DFT results

Task: estimate the PBE result for a neutral Mo vacancy in rutile MoO2 (P42/mnm) (24-atom cell) (remark: doubtful).
Answer: density of states within about 0.4 eV of the Fermi level 0.491 states/eV per atom, spin polarisation near the Fermi level 24.36 %, net spin moment of the cell 7.731 μB and largest spin moment on one atom 1.618 μB

Q: What does PBEsol give for a neutral S vacancy in CuRh2S4 (I41/amd) (28-atom cell) (remark: doubtful)?
A: The density of states within about 0.4 eV of the Fermi level is 0.450 states/eV per atom.